Computed values

r²SCAN with spin–orbit coupling predicts that holes in NdCuOTe (P4/nmm) has a Seebeck coefficient S at T = 900 K and doping concentration 1e+18 cm⁻³ of 645 μV K⁻¹, a Seebeck coefficient S at T = 900 K and doping concentration 1e+19 cm⁻³ of 449 μV K⁻¹, a Seebeck coefficient S at T = 900 K and doping concentration 1e+20 cm⁻³ of 261 μV K⁻¹ and a Seebeck coefficient S at T = 900 K and doping concentration 1e+21 cm⁻³ of 114 μV K⁻¹.
r²SCAN with spin–orbit coupling predicts that n-type carriers in ordered Mg0.25Cd0.75S (P-43m) has a Seebeck coefficient S at T = 900 K and doping concentration 1e+18 cm⁻³ of -436 μV K⁻¹, a Seebeck coefficient S at T = 900 K and doping concentration 1e+19 cm⁻³ of -244 μV K⁻¹ and a Seebeck coefficient S at T = 900 K and doping concentration 1e+20 cm⁻³ of -92 μV K⁻¹.
HSE06 with spin–orbit coupling predicts that n-type carriers in cubic BaZrO3 (Pm-3m) has a Seebeck coefficient S at T = 900 K and doping concentration 1e+18 cm⁻³ of -688 μV K⁻¹, a Seebeck coefficient S at T = 900 K and doping concentration 1e+19 cm⁻³ of -490 μV K⁻¹, a Seebeck coefficient S at T = 900 K and doping concentration 1e+20 cm⁻³ of -296 μV K⁻¹ and a Seebeck coefficient S at T = 900 K and doping concentration 1e+21 cm⁻³ of -127 μV K⁻¹.
HSE06 with spin–orbit coupling gives n-type carriers in MgZn2O3 (Imm2) a Seebeck coefficient S at T = 900 K and doping concentration 1e+18 cm⁻³ of -482 μV K⁻¹, a Seebeck coefficient S at T = 900 K and doping concentration 1e+19 cm⁻³ of -286 μV K⁻¹ and a Seebeck coefficient S at T = 900 K and doping concentration 1e+20 cm⁻³ of -117 μV K⁻¹.
HSE06 with spin–orbit coupling gives p-type carriers in corundum-type Mg4Nb2O9 a Seebeck coefficient S at T = 900 K and doping concentration 1e+18 cm⁻³ of 827 μV K⁻¹, a Seebeck coefficient S at T = 900 K and doping concentration 1e+19 cm⁻³ of 629 μV K⁻¹, a Seebeck coefficient S at T = 900 K and doping concentration 1e+20 cm⁻³ of 431 μV K⁻¹ and a Seebeck coefficient S at T = 900 K and doping concentration 1e+21 cm⁻³ of 233 μV K⁻¹.
HSE06 with spin–orbit coupling predicts that p-type carriers in RuSi2 (Cmce) has a Seebeck coefficient S at T = 900 K and doping concentration 1e+18 cm⁻³ of 473 μV K⁻¹, a Seebeck coefficient S at T = 900 K and doping concentration 1e+19 cm⁻³ of 287 μV K⁻¹, a Seebeck coefficient S at T = 900 K and doping concentration 1e+20 cm⁻³ of 170 μV K⁻¹ and a Seebeck coefficient S at T = 900 K and doping concentration 1e+21 cm⁻³ of 107 μV K⁻¹.
HSE06 with spin–orbit coupling predicts that p-type carriers in rocksalt BaO has a Seebeck coefficient S at T = 900 K and doping concentration 1e+18 cm⁻³ of 830 μV K⁻¹, a Seebeck coefficient S at T = 900 K and doping concentration 1e+19 cm⁻³ of 632 μV K⁻¹, a Seebeck coefficient S at T = 900 K and doping concentration 1e+20 cm⁻³ of 435 μV K⁻¹ and a Seebeck coefficient S at T = 900 K and doping concentration 1e+21 cm⁻³ of 248 μV K⁻¹.
HSE06 with spin–orbit coupling predicts that n-type carriers in AgSbF6 (Ia-3) has a Seebeck coefficient S at T = 900 K and doping concentration 1e+18 cm⁻³ of -561 μV K⁻¹, a Seebeck coefficient S at T = 900 K and doping concentration 1e+19 cm⁻³ of -364 μV K⁻¹ and a Seebeck coefficient S at T = 900 K and doping concentration 1e+20 cm⁻³ of -178 μV K⁻¹.